Computed values

According to r²SCAN, FeGaCm$_{3}$S$_{7}$ (P6$_{3}$) has a mean atoms-in-molecules (AIM) basin volume for Fe of 10.6 Å³, a mean atoms-in-molecules (AIM) basin volume for Ga of 11.6 Å³, a Bader basin volume averaged over Cm sites of 19.2 Å³ and a mean atoms-in-molecules (AIM) basin volume for S of 25.2 Å³. According to HSE, Ge (P4$_{3}$2$_{1}$2) has a calculated E$_{g}$ (direct) of 0.96 eV and a calculated band gap in the presence of spin-orbit coupling of 0.92 eV.